DFT (r2SCAN) run on La₂RhIr₄Ge₃ in No. 115 finished: reflectance dip wavelength = 430 nm, reflectance at the dip = 43 %
DFT (r2SCAN) run on PbTcO₃ in No. 227 finished: reflectance dip wavelength = 580 nm, reflectance at the dip = 17 %
DFT (r2SCAN) run on Zr₃TiSb₄ in No. 146 finished: reflectance dip wavelength = 430 nm, reflectance at the dip = 44 %
DFT (r2SCAN) run on Zr₂PdGa in No. 123 finished: reflectance dip wavelength = 430 nm, reflectance at the dip = 39 %
DFT (r2SCAN) run on Ag₃Zn₃Al in No. 176 finished: reflectance dip wavelength = 650 nm, reflectance at the dip = 50 %
DFT (r2SCAN) run on YScRh₂ in No. 123 finished: reflectance dip wavelength = 450 nm, reflectance at the dip = 28 %
DFT (r2SCAN) run on Ca₂Ir₂Al in No. 71 finished: reflectance dip wavelength = 440 nm, reflectance at the dip = 40 %
DFT (r2SCAN) run on Ba₂Ag₄SnGe₃ in No. 115 finished: reflectance dip wavelength = 480 nm, reflectance at the dip = 34 %
r2SCAN+rVV10 run on ZrTeSe₂ in No. 11 finished: reflectance dip wavelength = 460 nm, reflectance at the dip = 37 %
DFT (r2SCAN) run on Sr₂AgZn₄Si₃ in No. 115 finished: reflectance dip wavelength = 740 nm, reflectance at the dip = 40 %
DFT (r2SCAN) run on Zr₆IrBi₂ in No. 189 finished: reflectance dip wavelength = 390 nm, reflectance at the dip = 42 %
DFT (r2SCAN) run on Y₃ZnGa₃Ge₂ in No. 189 finished: reflectance dip wavelength = 610 nm, reflectance at the dip = 53 %
DFT (r2SCAN) run on TiMn2C in P4/nmm finished: reflectance dip wavelength = 400 nm, reflectance at the dip = 45 %
r2SCAN+rVV10 run on Hg2HfCl5 in P-1 finished: reflectance dip wavelength = 580 nm, reflectance at the dip = 12 %
DFT (r2SCAN) run on Mg2Cu5Zn5 in Pmmm finished: reflectance dip wavelength = 410 nm, reflectance at the dip = 52 %
DFT (r2SCAN) run on Ca₅Rh₁₂Ga₇ in No. 166 finished: reflectance dip wavelength = 630 nm, reflectance at the dip = 61 %
DFT (r2SCAN) run on SrPdBN in No. 129 finished: reflectance dip wavelength = 470 nm, reflectance at the dip = 30 %
DFT (r2SCAN) run on Ti2NbIr in Fm-3m finished: reflectance dip wavelength = 660 nm, reflectance at the dip = 54 %
DFT (r2SCAN) run on Nb₄Ga₂CN in No. 164 finished: reflectance dip wavelength = 500 nm, reflectance at the dip = 49 %
DFT (r2SCAN) run on Sc₄Rh₂Ga in No. 166 finished: reflectance dip wavelength = 420 nm, reflectance at the dip = 38 %
DFT (r2SCAN) run on PrPdP in No. 194 finished: reflectance dip wavelength = 440 nm, reflectance at the dip = 33 %
DFT (r2SCAN) run on Y₂Pt₃Zn in No. 194 finished: reflectance dip wavelength = 610 nm, reflectance at the dip = 51 %
r2SCAN+rVV10 run on SrCuBi2 in I4/mmm finished: reflectance dip wavelength = 520 nm, reflectance at the dip = 26 %
DFT (r2SCAN) run on Y₃ZnC in No. 62 finished: reflectance dip wavelength = 460 nm, reflectance at the dip = 42 %